{"compound": "Pt6SbZn", "space_group": "Fm-3m", "method": "r²SCAN", "bulk modulus [GPa]": 224}
{"compound": "La3AsTe2", "space_group": "P-3m1", "method": "r²SCAN+rVV10", "bulk modulus [GPa]": 64}
{"compound": "IrPdTe3", "space_group": "Cmc2_1", "method": "r²SCAN", "bulk modulus [GPa]": 105}
{"compound": "Ge3MgRh4Sr2", "space_group": "P-4m2", "method": "r²SCAN", "bulk modulus [GPa]": 109}